Computed values

Be2TiO4 (space group No. 148) / HSE06 hybrid DFT / calculated energy gap 5.55 eV
Ru3Pt (space group No. 166), spin-paired calculation / r2SCAN meta-GGA / calculated energy gap 0.00 eV
YAP (YAlO3) / HSE06 hybrid DFT / calculated energy gap 7.36 eV
CsRe2O6 (space group Cmmm) / r2SCAN meta-GGA / calculated energy gap 0.00 eV
La5LuYSc3Al5SiO23N (space group No. 5) / HSE06 hybrid DFT / calculated energy gap 3.54 eV
NaLiAl2O4 (space group No. 10) / HSE06 hybrid DFT / calculated energy gap 7.54 eV
In4SeS3 (space group No. 156) / HSE06 hybrid DFT / calculated energy gap 1.54 eV
Mn2Sc3AlO8 (space group No. 212) / r2SCAN+U / calculated energy gap 3.68 eV
Sr3Ge2Sb4 (space group P21/c) / r2SCANh / calculated energy gap 1.14 eV
τ7-Fe2Al3Si3 / r2SCAN meta-GGA / calculated energy gap 0.00 eV
LiPbCu15Zn7Sn8S32 (space group P1) / r2SCANh / calculated energy gap 1.10 eV
Ta3W4C3 (space group No. 139) / r2SCAN meta-GGA / calculated energy gap 0.00 eV
cubic perovskite BaMoO3 / r2SCAN meta-GGA / calculated energy gap 0.00 eV
Mg4CdO5 (space group C2/m) / r2SCAN meta-GGA / calculated energy gap 3.53 eV
Sr6Ge2OS (space group No. 14) / r2SCAN meta-GGA / calculated energy gap 1.01 eV
PmCuO2 (space group No. 166) / HSE06 hybrid DFT (remark: 4f levels left out) / calculated energy gap 3.77 eV
Ge(CN2)2 (space group P-4n2) / HSE06 hybrid DFT / calculated energy gap 5.26 eV
ScAl3C3 (space group No. 160) / HSE06 hybrid DFT / calculated energy gap 1.29 eV
Rb2Cu2HfSe4 (space group No. 132) / r2SCAN meta-GGA / calculated energy gap 2.20 eV
layered hexagonal MgMoN2 / HSE06 hybrid DFT / calculated energy gap 1.26 eV
Ca2YAgAsBr5 (space group No. 166) / r2SCAN+rVV10 / calculated energy gap 1.87 eV
Ba3Bi2Al2O3 (space group No. 155) / HSE06 hybrid DFT / calculated energy gap 1.99 eV
Zr3BN (space group No. 63) / HSE06 hybrid DFT / calculated energy gap 0.00 eV
SrHgS2 (space group No. 62) / r2SCAN meta-GGA / calculated energy gap 2.48 eV
Rb2Si4O9 (space group No. 157) / HSE06 hybrid DFT / calculated energy gap 5.27 eV
HfZrC (space group No. 216) / r2SCAN meta-GGA / calculated energy gap 0.00 eV
SrLaAsTe (space group No. 160) / HSE06 hybrid DFT / calculated energy gap 1.32 eV
InSbF6 (space group R-3) / HSE06 hybrid DFT / calculated energy gap 4.55 eV
Cd5OS4 (space group I-4m2) / G0W0 with spin-orbit coupling / calculated energy gap 1.89 eV
Gd2GeO5 (space group No. 14) / HSE06 hybrid DFT / calculated energy gap 5.63 eV
RaSmCdPSe2 (space group Pnma) / DD-r2SCANH (remark: 4f levels left out) / calculated energy gap 2.28 eV
PdHfS2 (space group No. 156) / r2SCAN meta-GGA / calculated energy gap 0.97 eV